First-principles data

Calculations on tetragonal W5Si3 (r2SCAN-relaxed structure) with HSE06 + Boltzmann transport with a constant mean free path (remark: the same calculation in r2SCAN missed its lab check; a component's sign depends on the scattering that is assumed) yield a low-field Hall coefficient R_0 for H ∥ a at T = 295 K of -4.63 ×10⁻¹⁰ m³/C, a weak-field ordinary Hall constant at 295 K for a c-axis field (positive if hole-like) of -0.231 ×10⁻¹⁰ m³/C and a direction-averaged ordinary low-field Hall coefficient R_H at 295 K (negative for electrons) of -3.16 ×10⁻¹⁰ m³/C.
With HSE06 + Boltzmann transport with a constant relaxation time, we obtain for Y3Ni6Ga2 (space group Im-3m) (r2SCAN structure) (remark: the same calculation in r2SCAN missed its lab check on Hall coefficients for a constant mean free path) a low-field Hall coefficient R_0 at T = 295 K of -12.2 ×10⁻¹⁰ m³/C.
Calculations on stumpflite (PtSb) (r2SCAN-relaxed structure) with r2SCAN + SOC + Boltzmann transport with a constant mean free path (remark: the same calculation in r2SCAN missed its lab check) yield a low-field Hall coefficient R_0 for H ∥ a at T = 295 K of -0.773 ×10⁻¹⁰ m³/C, a weak-field ordinary Hall constant at 295 K for a c-axis field (positive if hole-like) of -2.59 ×10⁻¹⁰ m³/C and a direction-averaged ordinary low-field Hall coefficient R_H at 295 K (negative for electrons) of -1.38 ×10⁻¹⁰ m³/C.
Calculations on Sc3OsC4 (space group Immm) (r2SCAN structure, axes a < b < c) with r2SCAN + SOC + Boltzmann transport with a constant relaxation time (remark: the same calculation in r2SCAN missed its lab check on Hall coefficients for a constant mean free path; the mean Hall coefficient's sign depends on the scattering that is assumed; so anisotropic that a polycrystal's value can lie far from the mean) yield a low-field Hall coefficient R_0 for H ∥ a at T = 295 K of -0.136 ×10⁻¹⁰ m³/C, a low-field ordinary Hall constant at 295 K for a field applied along the b direction (positive if hole-like) of 4.62 ×10⁻¹⁰ m³/C, a weak-field ordinary Hall constant at 295 K for a c-axis field (positive if hole-like) of 1.83 ×10⁻¹⁰ m³/C and a direction-averaged ordinary low-field Hall coefficient R_H at 295 K (negative for electrons) of 2.10 ×10⁻¹⁰ m³/C.
With r2SCAN + Boltzmann transport with a constant mean free path, we obtain for Na3Pt4Ge4 (space group I-43m) (r2SCAN structure) (remark: this method missed its lab check) a low-field Hall coefficient R_0 at T = 295 K of 2.34 ×10⁻¹⁰ m³/C.
With HSE06 + Boltzmann transport with a constant mean free path, we obtain for ScCu2Si2 (space group I4/mmm) (r2SCAN structure) (remark: the same calculation in r2SCAN missed its lab check) a low-field Hall coefficient R_0 for H ∥ a at T = 295 K of 1.98 ×10⁻¹⁰ m³/C, a weak-field ordinary Hall constant at 295 K for a c-axis field (positive if hole-like) of 0.984 ×10⁻¹⁰ m³/C and a direction-averaged ordinary low-field Hall coefficient R_H at 295 K (negative for electrons) of 1.65 ×10⁻¹⁰ m³/C.
Calculations on Mg3Au (space group P63cm) (r2SCAN-relaxed structure) with HSE06 + Boltzmann transport with a constant relaxation time (remark: the same calculation in r2SCAN missed its lab check on Hall coefficients for a constant mean free path; a component's sign depends on the scattering that is assumed; may not be converged) yield a low-field Hall coefficient R_0 for H ∥ a at T = 295 K of 1.97 ×10⁻¹⁰ m³/C, a weak-field ordinary Hall constant at 295 K for a c-axis field (positive if hole-like) of 0.372 ×10⁻¹⁰ m³/C and a direction-averaged ordinary low-field Hall coefficient R_H at 295 K (negative for electrons) of 1.43 ×10⁻¹⁰ m³/C.
With r2SCAN + Boltzmann transport with a constant relaxation time, we obtain for YPd2Si2 (space group I4/mmm) (r2SCAN structure) (remark: this method missed its lab check on Hall coefficients for a constant mean free path) a low-field Hall coefficient R_0 for H ∥ a at T = 295 K of 1.02 ×10⁻¹⁰ m³/C, a weak-field ordinary Hall constant at 295 K for a c-axis field (positive if hole-like) of -1.22 ×10⁻¹⁰ m³/C and a direction-averaged ordinary low-field Hall coefficient R_H at 295 K (negative for electrons) of 0.270 ×10⁻¹⁰ m³/C.
With LAK + Boltzmann transport with a constant relaxation time, we obtain for LuRuGe (space group Pnma) (r2SCAN structure, axes b < a < c) (remark: the same calculation in r2SCAN missed its lab check on Hall coefficients for a constant mean free path; so anisotropic that a polycrystal's value can lie far from the mean) a low-field Hall coefficient R_0 for H ∥ a at T = 295 K of 1.47 ×10⁻¹⁰ m³/C, a low-field ordinary Hall constant at 295 K for a field applied along the b direction (positive if hole-like) of 4.25 ×10⁻¹⁰ m³/C, a weak-field ordinary Hall constant at 295 K for a c-axis field (positive if hole-like) of 4.01 ×10⁻¹⁰ m³/C and a direction-averaged ordinary low-field Hall coefficient R_H at 295 K (negative for electrons) of 3.24 ×10⁻¹⁰ m³/C.
With PBEsol + Boltzmann transport with a constant relaxation time, we obtain for MgAl2Si2 (space group P-3m1) (r2SCAN-relaxed structure) (remark: the same calculation in r2SCAN missed its lab check on Hall coefficients for a constant mean free path) a low-field Hall coefficient R_0 for H ∥ a at T = 295 K of -11.5 ×10⁻¹⁰ m³/C, a weak-field ordinary Hall constant at 295 K for a c-axis field (positive if hole-like) of -10.6 ×10⁻¹⁰ m³/C and a direction-averaged ordinary low-field Hall coefficient R_H at 295 K (negative for electrons) of -11.2 ×10⁻¹⁰ m³/C.
Calculations on Pt5Ga3 (space group Cmmm) (r2SCAN structure, axes c < a < b) with r2SCAN + SOC + Boltzmann transport with a constant relaxation time (remark: the same calculation in r2SCAN missed its lab check on Hall coefficients for a constant mean free path; the lattice has imaginary phonons at 295 K in one or more functionals; so anisotropic that a polycrystal's value can lie far from the mean) yield a low-field Hall coefficient R_0 for H ∥ a at T = 295 K of -1.13 ×10⁻¹⁰ m³/C, a low-field ordinary Hall constant at 295 K for a field applied along the b direction (positive if hole-like) of -1.96 ×10⁻¹⁰ m³/C, a weak-field ordinary Hall constant at 295 K for a c-axis field (positive if hole-like) of -0.223 ×10⁻¹⁰ m³/C and a direction-averaged ordinary low-field Hall coefficient R_H at 295 K (negative for electrons) of -1.10 ×10⁻¹⁰ m³/C.
Calculations on Pd5InAs (space group P4/mmm) (r2SCAN-relaxed structure) with HSE06 + Boltzmann transport with a constant mean free path (remark: the same calculation in r2SCAN missed its lab check; a component's sign depends on the scattering that is assumed) yield a low-field Hall coefficient R_0 for H ∥ a at T = 295 K of -2.87 ×10⁻¹⁰ m³/C, a weak-field ordinary Hall constant at 295 K for a c-axis field (positive if hole-like) of 4.35 ×10⁻¹⁰ m³/C and a direction-averaged ordinary low-field Hall coefficient R_H at 295 K (negative for electrons) of -0.460 ×10⁻¹⁰ m³/C.
Calculations on NaCl-type YS (r2SCAN-relaxed structure) with PBEsol + Boltzmann transport with a constant relaxation time (remark: the same calculation in r2SCAN missed its lab check on Hall coefficients for a constant mean free path) yield a low-field Hall coefficient R_0 at T = 295 K of -2.20 ×10⁻¹⁰ m³/C.
With PBEsol + Boltzmann transport with a constant mean free path, we obtain for α-ThSi2-type LaGe2 (space group I41/amd) (r2SCAN structure) (remark: the same calculation in r2SCAN missed its lab check) a low-field Hall coefficient R_0 for H ∥ a at T = 295 K of -3.88 ×10⁻¹⁰ m³/C, a weak-field ordinary Hall constant at 295 K for a c-axis field (positive if hole-like) of -12.6 ×10⁻¹⁰ m³/C and a direction-averaged ordinary low-field Hall coefficient R_H at 295 K (negative for electrons) of -6.77 ×10⁻¹⁰ m³/C.
With r2SCAN + SOC + Boltzmann transport with a constant relaxation time, we obtain for LuNiGe3 (space group Cmmm) (r2SCAN structure, axes c < a < b) (remark: the same calculation in r2SCAN missed its lab check on Hall coefficients for a constant mean free path; a component's sign depends on the scattering that is assumed; so anisotropic that a polycrystal's value can lie far from the mean) a low-field Hall coefficient R_0 for H ∥ a at T = 295 K of 1.36 ×10⁻¹⁰ m³/C, a low-field ordinary Hall constant at 295 K for a field applied along the b direction (positive if hole-like) of 2.43 ×10⁻¹⁰ m³/C, a weak-field ordinary Hall constant at 295 K for a c-axis field (positive if hole-like) of 1.59 ×10⁻¹⁰ m³/C and a direction-averaged ordinary low-field Hall coefficient R_H at 295 K (negative for electrons) of 1.79 ×10⁻¹⁰ m³/C.
With r2SCAN + SOC + Boltzmann transport with a constant mean free path, we obtain for Sc2RuSi2 (space group C2/m) (r2SCAN-optimized geometry with lattice parameters b < c < a) (remark: the same calculation in r2SCAN missed its lab check; a component's sign depends on the scattering that is assumed; so anisotropic that a polycrystal's value can lie far from the mean) a direction-averaged ordinary low-field Hall coefficient R_H at 295 K (negative for electrons) of 1.87 ×10⁻¹⁰ m³/C.
Calculations on Hf2Ga (space group I4/mcm) (r2SCAN-relaxed structure) with r2SCAN + Boltzmann transport with a constant mean free path (remark: this method missed its lab check) yield a low-field Hall coefficient R_0 for H ∥ a at T = 295 K of 0.164 ×10⁻¹⁰ m³/C, a weak-field ordinary Hall constant at 295 K for a c-axis field (positive if hole-like) of 6.12 ×10⁻¹⁰ m³/C and a direction-averaged ordinary low-field Hall coefficient R_H at 295 K (negative for electrons) of 2.15 ×10⁻¹⁰ m³/C.
With PBEsol + Boltzmann transport with a constant mean free path, we obtain for Ta2N (space group P-3m1) (r2SCAN structure) (remark: the same calculation in r2SCAN missed its lab check) a low-field Hall coefficient R_0 for H ∥ a at T = 295 K of -0.625 ×10⁻¹⁰ m³/C, a weak-field ordinary Hall constant at 295 K for a c-axis field (positive if hole-like) of -1.11 ×10⁻¹⁰ m³/C and a direction-averaged ordinary low-field Hall coefficient R_H at 295 K (negative for electrons) of -0.786 ×10⁻¹⁰ m³/C.
With r2SCAN + Boltzmann transport with a constant mean free path, we obtain for ScPdSn (space group P-62c) (r2SCAN-relaxed structure) (remark: this method missed its lab check; a component's sign depends on the scattering that is assumed; the bands' parts of the mean Hall coefficient nearly cancel, so unequal scattering could change even its sign; so anisotropic that a polycrystal's value can lie far from the mean) a low-field Hall coefficient R_0 for H ∥ a at T = 295 K of 3.35 ×10⁻¹⁰ m³/C, a weak-field ordinary Hall constant at 295 K for a c-axis field (positive if hole-like) of -0.515 ×10⁻¹⁰ m³/C and a direction-averaged ordinary low-field Hall coefficient R_H at 295 K (negative for electrons) of 2.06 ×10⁻¹⁰ m³/C.
Calculations on Li2IrGa (space group F-43m) with r2SCAN + Boltzmann transport with electron-phonon scattering (remark: this method missed its lab check on Hall coefficients for a constant mean free path) yield a low-field Hall coefficient R_0 at T = 295 K of 0.784 ×10⁻¹⁰ m³/C and a 295 K carrier Hall mobility (phonon scattering only) of 12 cm²/Vs.
Calculations on PdBe5 (space group F-43m) (r2SCAN-relaxed structure) with r2SCAN + Boltzmann transport with a constant relaxation time (remark: this method missed its lab check on Hall coefficients for a constant mean free path) yield a low-field Hall coefficient R_0 at T = 295 K of 19.9 ×10⁻¹⁰ m³/C.
Calculations on Sc3RuC4 (space group C2/m) (r2SCAN structure, axes b < c < a) with PBEsol + Boltzmann transport with a constant mean free path (remark: the same calculation in r2SCAN missed its lab check; the mean Hall coefficient's sign depends on the scattering that is assumed; so anisotropic that a polycrystal's value can lie far from the mean) yield a direction-averaged ordinary low-field Hall coefficient R_H at 295 K (negative for electrons) of -1.99 ×10⁻¹⁰ m³/C.
Calculations on NbNiGe (space group Pnma) (r2SCAN structure, axes b < a < c) with r2SCAN + Boltzmann transport with a constant mean free path (remark: this method missed its lab check; the bands' parts of the mean Hall coefficient nearly cancel, so unequal scattering could change even its sign; so anisotropic that a polycrystal's value can lie far from the mean) yield a low-field Hall coefficient R_0 for H ∥ a at T = 295 K of -0.378 ×10⁻¹⁰ m³/C, a low-field ordinary Hall constant at 295 K for a field applied along the b direction (positive if hole-like) of 1.35 ×10⁻¹⁰ m³/C, a weak-field ordinary Hall constant at 295 K for a c-axis field (positive if hole-like) of -2.12 ×10⁻¹⁰ m³/C and a direction-averaged ordinary low-field Hall coefficient R_H at 295 K (negative for electrons) of -0.385 ×10⁻¹⁰ m³/C.
With r2SCAN + Boltzmann transport with a constant mean free path, we obtain for ScIrGe (space group Pnma) (relaxed using the r2SCAN functional, b the shortest axis and c the longest) (remark: this method missed its lab check; the mean Hall coefficient's sign depends on the scattering that is assumed; the bands' parts of the mean Hall coefficient nearly cancel, so unequal scattering could change even its sign) a low-field Hall coefficient R_0 for H ∥ a at T = 295 K of 15.1 ×10⁻¹⁰ m³/C, a low-field ordinary Hall constant at 295 K for a field applied along the b direction (positive if hole-like) of 1.32 ×10⁻¹⁰ m³/C, a weak-field ordinary Hall constant at 295 K for a c-axis field (positive if hole-like) of -24.6 ×10⁻¹⁰ m³/C and a direction-averaged ordinary low-field Hall coefficient R_H at 295 K (negative for electrons) of -2.75 ×10⁻¹⁰ m³/C.
With r2SCAN + Boltzmann transport with a constant mean free path, we obtain for Rb2Au3 (space group Immm) (r²SCAN geometry, a < b < c setting) (remark: this method missed its lab check; so anisotropic that a polycrystal's value can lie far from the mean) a low-field Hall coefficient R_0 for H ∥ a at T = 295 K of -6.62 ×10⁻¹⁰ m³/C, a low-field ordinary Hall constant at 295 K for a field applied along the b direction (positive if hole-like) of -7.14 ×10⁻¹⁰ m³/C, a weak-field ordinary Hall constant at 295 K for a c-axis field (positive if hole-like) of 1.20 ×10⁻¹⁰ m³/C and a direction-averaged ordinary low-field Hall coefficient R_H at 295 K (negative for electrons) of -4.19 ×10⁻¹⁰ m³/C.
With HSE06 + Boltzmann transport with a constant relaxation time, we obtain for LiRhAl2 (space group Fm-3m) (r2SCAN-relaxed structure) (remark: the same calculation in r2SCAN missed its lab check on Hall coefficients for a constant mean free path) a low-field Hall coefficient R_0 at T = 295 K of 0.703 ×10⁻¹⁰ m³/C.
Calculations on C15 LuRh2 (r2SCAN-relaxed structure) with r2SCAN + SOC + Boltzmann transport with a constant relaxation time (remark: the same calculation in r2SCAN missed its lab check on Hall coefficients for a constant mean free path) yield a low-field Hall coefficient R_0 at T = 295 K of 0.006 ×10⁻¹⁰ m³/C.
With r2SCAN + Boltzmann transport with a constant relaxation time, we obtain for WRh3 (space group P63/mmc) (r2SCAN-relaxed structure) (remark: this method missed its lab check on Hall coefficients for a constant mean free path) a low-field Hall coefficient R_0 for H ∥ a at T = 295 K of 3.58 ×10⁻¹⁰ m³/C, a weak-field ordinary Hall constant at 295 K for a c-axis field (positive if hole-like) of 8.93 ×10⁻¹⁰ m³/C and a direction-averaged ordinary low-field Hall coefficient R_H at 295 K (negative for electrons) of 5.37 ×10⁻¹⁰ m³/C.
With HSE06 + Boltzmann transport with a constant relaxation time, we obtain for LuRhGe (space group Pnma) (r2SCAN structure, axes b < a < c) (remark: the same calculation in r2SCAN missed its lab check on Hall coefficients for a constant mean free path) a low-field Hall coefficient R_0 for H ∥ a at T = 295 K of 4.89 ×10⁻¹⁰ m³/C, a low-field ordinary Hall constant at 295 K for a field applied along the b direction (positive if hole-like) of 3.41 ×10⁻¹⁰ m³/C, a weak-field ordinary Hall constant at 295 K for a c-axis field (positive if hole-like) of -2.27 ×10⁻¹⁰ m³/C and a direction-averaged ordinary low-field Hall coefficient R_H at 295 K (negative for electrons) of 2.01 ×10⁻¹⁰ m³/C.
With PBEsol + Boltzmann transport with a constant mean free path, we obtain for HfRh3B (space group Pm-3m) (r2SCAN-relaxed structure) (remark: the same calculation in r2SCAN missed its lab check; its Fermi surface is small, so slight doping could change this greatly; it has a gap, or nearly one, in some functional, so may be no metal; the mean Hall coefficient's sign depends on the scattering that is assumed) a low-field Hall coefficient R_0 at T = 295 K of -134 ×10⁻¹⁰ m³/C.
Calculations on MgPd5P (space group P4/mmm) (r2SCAN structure) with HSE06 + Boltzmann transport with a constant relaxation time (remark: the same calculation in r2SCAN missed its lab check on Hall coefficients for a constant mean free path; the mean Hall coefficient's sign depends on the scattering that is assumed) yield a low-field Hall coefficient R_0 for H ∥ a at T = 295 K of 0.967 ×10⁻¹⁰ m³/C, a weak-field ordinary Hall constant at 295 K for a c-axis field (positive if hole-like) of -2.95 ×10⁻¹⁰ m³/C and a direction-averaged ordinary low-field Hall coefficient R_H at 295 K (negative for electrons) of -0.339 ×10⁻¹⁰ m³/C.
Calculations on YAu3 (space group Pmmn) (r²SCAN meta-GGA geometry, axes labelled b, c, a from longest to shortest) with HSE06 + Boltzmann transport with a constant relaxation time (remark: the same calculation in r2SCAN missed its lab check on Hall coefficients for a constant mean free path; the mean Hall coefficient's sign depends on the scattering that is assumed) yield a low-field Hall coefficient R_0 for H ∥ a at T = 295 K of -2.68 ×10⁻¹⁰ m³/C, a low-field ordinary Hall constant at 295 K for a field applied along the b direction (positive if hole-like) of -2.90 ×10⁻¹⁰ m³/C, a weak-field ordinary Hall constant at 295 K for a c-axis field (positive if hole-like) of 1.19 ×10⁻¹⁰ m³/C and a direction-averaged ordinary low-field Hall coefficient R_H at 295 K (negative for electrons) of -1.46 ×10⁻¹⁰ m³/C.